{"compound": "bare Rh(111) surface", "system": "Al atom (in C2H6Al; bonded to 2 C, and to 3 Rh of the surface) of reacted AlHMe2 (split into C2H6Al (on Rh) and H (on Rh)), θ = 1.01 nm⁻²", "method": "r²SCAN on r²SCAN+rVV10 geometries", "remark": "other products may be lower", "ground-state Bader charge of Al [e]": 2.08, "Al Bader charge (core-hole state, incl. hole charge) [e]": 1.36, "Bader electrons gained by the adsorbate upon core-hole creation (overestimates the charge transfer)": 1.50}
{"compound": "α-alumina", "system": "H(i)-Ge(Al), q = -2", "method": "r2SCAN", "Bader charge on a single Al atom at 3.7 Å from the defect centre [e]": 2.53, "Bader charge on a single O atom at 4.2 Å from the defect centre [e]": -1.68}
{"compound": "wurtzite AlN", "space_group": "P63mc", "system": "S on N's site next to a vacancy of Al, charge -2", "method": "r2SCAN", "average Bader charge of 4 Al atoms 3.2 Å from the defect center [e]": 2.40, "average Bader charge of 2 Al atoms 3.5 Å from the defect center [e]": 2.40, "average Bader charge of 2 Al atoms 3.7 Å from the defect center [e]": 2.40}
{"compound": "single Al adatom on suspended graphene with one C vacancy, biaxially stretched by 2%", "system": "relaxed adsorption geometry", "method": "r²SCAN+rVV10", "QTAIM charge of Al [e]": 2.27, "closest Al–C distance [angstrom]": 1.82}
{"compound": "amorphous Al2O3 between TiN(001) electrodes", "system": "Al atom (bonded to 4 O at 1.79 to 1.82 Å; 2.7 Å into the amorphous Al2O3 from the electrode's outer plane) in a stack", "method": "r2SCAN", "remark": "one small model of the interface; the stack has a lower, rebuilt form", "ground-state Bader charge of Al [e]": 2.58, "occupancy gain of the atom carrying the core hole (states within about ±1 eV of E_F)": 0.08}
{"compound": "Ir(111) with a quarter monolayer of O adsorbed at fcc hollows in a (2×2) pattern", "system": "Al atom (in CH3AlCl; bonded to Cl and C, and to O and 2 Ir of the surface) of reacted AlMe2Cl (split into CH3AlCl (on Ir and O) and CH3 (on O)), θ = 0.98 nm⁻²", "method": "r²SCAN on r²SCAN+rVV10 geometries", "remark": "other products may be lower", "ground-state Bader charge of Al [e]": 2.33, "Al Bader charge (core-hole state, incl. hole charge) [e]": 2.05, "Bader electrons gained by the adsorbate upon core-hole creation (overestimates the charge transfer)": 1.13}
{"compound": "Al on Zr's site in amorphous Cu50Zr50", "system": "mean over sites", "method": "r2SCAN", "remark": "a learned potential made the glass", "QTAIM charge of Al [e]": 0.48, "Bader volume of Al [Å^3]": 14.7, "magnetic moment per Al atom [μB]": 0.0, "nearest-neighbour distance from Al [angstrom]": 2.62}
{"compound": "silicon carbide", "space_group": "No. 186", "system": "aluminum occupying the silicon site at a single Shockley fault with (4,2) stacking on the (0001) plane, 6H polytype, Zhdanov symbol read towards the Si-terminated face, charge state q = -1", "method": "r2SCAN", "Bader charge on Al at the site closest to the fault plane [e]": 2.40, "d_min(Al–X) at the site nearest the fault plane, X = any neighboring atom [angstrom]": 1.972, "Bader charge of Al far from the fault [e]": 2.40, "nearest-neighbor distance of Al far from the fault [angstrom]": 1.974}
{"compound": "single Al atom on free-standing monolayer 1H-MoS2 with one S of the top layer substituted by O", "system": "landing site for approach from below", "method": "r²SCAN+rVV10", "QTAIM charge of Al [e]": 1.02, "closest Al–S distance [angstrom]": 2.56}
{"compound": "Ru(0001) slab with an ordered (2×2) overlayer of O adatoms in threefold hcp positions (¼ monolayer)", "system": "Al atom (in C3H9AlN; bonded to N, and to O and 2 Ru of the surface) of reacted AlH3(NMe3) (split into C3H11AlN (on O and Ru) and H (on Ru)), θ = 0.99 nm⁻²", "method": "r²SCAN on r²SCAN+rVV10 geometries", "remark": "other products may be lower", "ground-state Bader charge of Al [e]": 2.31, "Al Bader charge (core-hole state, incl. hole charge) [e]": 1.97, "Bader electrons gained by the adsorbate upon core-hole creation (overestimates the charge transfer)": 1.26}
{"compound": "an extra Al atom in amorphous SiOCN with 11% H", "system": "charge +3, mean over cells' lowest sites", "method": "r2SCAN", "remark": "the glass is a bond-switching model", "QTAIM charge of Al [e]": 2.58, "net magnetic moment (spin) [μB]": 0}
{"compound": "bare Cu(111) surface", "system": "Al atom (bonded to 2 C and Cl, and to 3 Cu of the surface) of intact adsorbed AlMe2Cl, θ = 1.14 nm⁻²", "method": "r²SCAN on r²SCAN+rVV10 geometries", "ground-state Bader charge of Al [e]": 2.17, "Al Bader charge (core-hole state, incl. hole charge) [e]": 1.69, "Bader electrons gained by the adsorbate upon core-hole creation (overestimates the charge transfer)": 1.09}
{"compound": "an extra Al atom in amorphous SiO2 of ordinary density, built by bond switching", "system": "charge +2, mean over cells' lowest sites", "method": "r2SCAN", "remark": "the glass is a bond-switching model", "QTAIM charge of Al [e]": 1.87, "net magnetic moment (spin) [μB]": 1}
{"compound": "InGaZnO4 (amorphous, bare surface)", "system": "Al atom (in CH3AlCl; bonded to C and Cl, and to 2 O of the surface) of reacted AlMe2Cl (split into CH3AlCl (on O) and CH3 (on O)), θ = 0.86 nm⁻²", "method": "r²SCAN on r²SCAN+rVV10 geometries", "remark": "one small patch, and a learned potential made the glass; other products may be lower", "ground-state Bader charge of Al [e]": 2.38, "Al Bader charge (core-hole state, incl. hole charge) [e]": 2.63, "Bader electrons gained by the adsorbate upon core-hole creation (overestimates the charge transfer)": 0.25}
{"compound": "Al_i in amorphous La2Si2O7", "system": "q = +3, cell-to-cell mean", "method": "r2SCAN", "remark": "a learned potential made the glass", "Bader charge of Al at the start of migration [e]": 2.58, "N↑ − N↓ in the initial state of migration [μB]": 0, "nearest-neighbor distance of Al in the initial state of migration [angstrom]": 1.73, "network deformation energy of the glass in the initial configuration of the diffusion hop [eV]": 8.12}
{"compound": "indium antimonide", "space_group": "No. 216", "system": "aluminum replacing indium at the intrinsic stacking fault on the (111) plane, q = 0", "method": "r²SCAN (VASP)", "Bader charge on Al at the site closest to the fault plane [e]": 1.7, "minimum Al–Sb separation for the site nearest the fault plane [angstrom]": 2.707, "off-center displacement of Al at the site closest to the fault plane [angstrom]": 0.01, "Bader charge of Al far from the fault [e]": 1.7, "smallest aluminum–antimony separation well away from the fault [angstrom]": 2.707, "Al off-site displacement (far from the fault plane) [angstrom]": 0.00}
{"compound": "bare (110) face of NiAl", "system": "surface Al atom (bonded to 6 Ni and 4 Al, and to As of the adsorbate; level with the adsorbate-free surface's top heavy atom; one of 2 alike) beside reacted AsH3 (split into AsH (on Al and Ni) and 2 × H (on Ni)), θ = 1.08 nm⁻²", "method": "r²SCAN on r²SCAN+rVV10 geometries", "remark": "other products may be lower", "ground-state Bader charge of Al [e]": 1.69, "Al Bader charge (core-hole state, incl. hole charge) [e]": 0.15}
{"compound": "bare (110) face of RuAl", "system": "surface Al atom (bonded to 6 Ru and 3 Al, and to N of the adsorbate; 0.2 Å above the adsorbate-free surface's top heavy atom) beside intact adsorbed ZrCp(NMe2)3, θ = 1.00 nm⁻²", "method": "r²SCAN on r²SCAN+rVV10 geometries", "ground-state Bader charge of Al [e]": 1.83, "Al Bader charge (core-hole state, incl. hole charge) [e]": 0.44}
{"compound": "alpha-quartz SiO2", "space_group": "P3221", "system": "Al on Si's site next to C on Si's site, charge -1, atom: Al with 4 O at 1.73 to 1.77 Å, part of the defect", "method": "r2SCAN", "ground-state Bader charge of Al [e]": 2.50}
{"compound": "zirconium diboride", "space_group": "No. 191", "system": "Al(Zr) center", "method": "r2SCAN", "q_Bader(Al) [e]": 2.26, "μ(Al) [μB]": 0.0, "relaxation volume ΔV_rel [Å^3]": -4.6, "nearest Al–B separation [angstrom]": 2.52, "nearest Al–Zr separation [angstrom]": 3.14}
{"compound": "HZO", "space_group": "No. 7", "system": "Va(O)-Al(Hf), polar orthorhombic phase, Hf and Zr in alternate (001) planes, charge -1, on the O site with 2 Hf at 2.13 to 2.25 Å and 2 Zr at 2.13 to 2.26 Å, atom: Al with 6 O at 1.90 to 2.15 Å, part of the defect", "method": "r2SCAN", "remark": "the vacancy's electrons may be shared out unevenly", "ground-state Bader charge of Al [e]": 2.52}
{"compound": "bare Al(111) surface", "system": "surface Al atom (bonded to 6 Al, and to F of the adsorbate; 0.4 Å above the adsorbate-free surface's top heavy atom; one of 2 alike) beside the adsorbed product of the step MoF6 → MoF5* + F*, θ = 0.91 nm⁻²", "method": "r²SCAN on r²SCAN+rVV10 geometries", "remark": "the product may have lower forms", "ground-state Bader charge of Al [e]": 0.75, "Al Bader charge (core-hole state, incl. hole charge) [e]": -0.40}
{"compound": "Al_i in a-SiN:H ([H] = 20 at.%)", "system": "charge +3 e, most stable site in each amorphous cell, cell-averaged", "method": "r2SCAN", "remark": "the glass is a bond-switching model; the guest binds to a flaw of the glass in some cells", "QTAIM charge of Al [e]": 2.49, "net magnetic moment (spin) [μB]": 0}
{"compound": "Si(100)-(2×1), with one H on each dimer atom", "system": "Al atom (in C6H19AlN3; bonded to 3 N, and to Si of the surface) of reacted Al(NMe2)3 (turned into C6H19AlN3 (with H from the slab, on Si)), coverage 0.85 per nm²", "method": "r²SCAN on r²SCAN+rVV10 geometries", "remark": "other products may be lower", "ground-state Bader charge of Al [e]": 2.31, "Al Bader charge (core-hole state, incl. hole charge) [e]": 1.96, "Bader electrons gained by the adsorbate upon core-hole creation (overestimates the charge transfer)": 0.91}
{"compound": "Al on Ti's site in amorphous TiSi", "system": "mean over sites", "method": "r2SCAN", "remark": "a learned potential made the glass", "QTAIM charge of Al [e]": 1.09, "Bader volume of Al [Å^3]": 10.9, "magnetic moment per Al atom [μB]": 0.0, "nearest-neighbour distance from Al [angstrom]": 2.56}
{"compound": "niobium carbide", "space_group": "No. 225", "system": "Al(C) center", "method": "r2SCAN", "q_Bader(Al) [e]": 0.43, "μ(Al) [μB]": 0.0, "relaxation volume ΔV_rel [Å^3]": 11.4, "nearest Al–Nb separation [angstrom]": 2.45, "nearest Al–C separation [angstrom]": 3.18}
{"compound": "zinc telluride", "space_group": "No. 216", "system": "aluminum replacing zinc at the intrinsic stacking fault on the (111) plane, q = +1", "method": "r2SCAN", "Bader charge on Al at the site closest to the fault plane [e]": 2.02, "d_min(Al–X) at the site nearest the fault plane, X = any neighboring atom [angstrom]": 2.647, "Bader charge of Al far from the fault [e]": 2.02, "nearest-neighbor distance of Al far from the fault [angstrom]": 2.646}
{"compound": "MoN", "space_group": "Pnma", "system": "Al on N's site", "method": "r2SCAN", "q_Bader(Al) [e]": 1.57, "μ(Al) [μB]": 0.0, "relaxation volume ΔV_rel [Å^3]": 11.6, "nearest Al–Mo separation [angstrom]": 2.32, "nearest Al–N separation [angstrom]": 2.85}
{"compound": "a-HfO2 between two Ti3AlC(001) contacts", "system": "Al atom (bonded to 7 Ti at 2.64 to 2.84 Å, 1 Al at 2.83 Å and 1 Hf at 3.12 Å; bonded to the added Al; in the electrode's outer plane) at Al on Ti's site (in the electrode's outer plane) in a stack", "method": "r2SCAN", "remark": "one small model of the interface; the stack's own moments are left out", "ground-state Bader charge of Al [e]": -1.19}